Crystal, Space group, Case, Theory, Remark, Result, lab value
CaMnPH, P63mc, -, LDA, not the ground state, magnetic moment 0.00 μ_B/atom, -
tetragonal Be8CoIrAl2, P-4m2, -, r2SCAN, -, cell volume per atom 9.1 Å³ per atom, -
cubic BaCaRuInO6, F-43m, -, r2SCAN, not the ground state, electron effective mass m* 1.67 m_e, -
tetragonal HfZrIr2Co2In2, P-4m2, -0.8% biaxial strain in the (001) plane, r2SCAN, doubtful, strain energy Es 1.412 meV per atom, -
HfTi2N3, P21/m, -, mBEEF, -, density of states N(E) averaged over approximately EF ± 0.4 eV 0.379 states/eV per atom, -
MoIr3Al2, P4/mmm, -, r2SCAN, -, lattice parameter a 2.887 Å; lattice parameter c 9.991 Å; mass density 14.48 g cm⁻³; average nearest-neighbor distance 2.604 Å, -
epsilon-Bi2O3, Pccn, "-3.6% biaxial strain in the (001) plane, other dimensions held", PBEsol, -, calculated bandgap energy 1.75 eV, unstrained Bi2O3 (α): band gap 2.85 eV (indirect)
trigonal Au2AgCu2In, P3m1, -, PBEsol, -, cell volume per atom 16.0 Å³ per atom, -
alpha-Sr2CrO4, I4/mmm, spins 120° spiral, BLYP, -, density of states N(E) averaged over approximately EF ± 0.4 eV 0.451 states/eV per atom; largest on-site spin moment 1.664 μ_B, -
tetragonal PtPd3Ni4, I4/mmm, -, PBEsol, -, lattice parameter a 3.771 Å; lattice parameter c 14.24 Å; mass density 12.29 g cm⁻³; average nearest-neighbor distance 2.591 Å; shortest bond length from Pd to its first coordination sphere 2.590 Å; maximum distance from Pd to its first-shell neighbors 2.666 Å, -
BaNi2Ga5, Immm, -, PBEsol, -, formation enthalpy -0.47 eV/atom, -
trigonal VPt2S2Se4, P-3m1, no spin, r2SCAN, -, density of states N(E) averaged over approximately EF ± 0.4 eV 0.552 states/eV per atom, -
RbY2TlSe4, P-6m2, -, PET-OMAD-S (machine-learned potential), -, formation enthalpy -1.56 eV/atom, -
CsHgTlCl6, P312, +2% uniaxial strain along [11-20], PBEsol, -, cell volume per atom 34.4 Å³ per atom, -
tetragonal Pd5PbGe, P4/mmm, -, r2SCAN, without LO-TO splitting, highest phonon wavenumber at q = 0 (without LO–TO splitting) 235 1/cm, -
tetragonal La8AsP3Sb4, I4/mmm, -, HSE06, -, cell volume per atom 31.6 Å³ per atom, -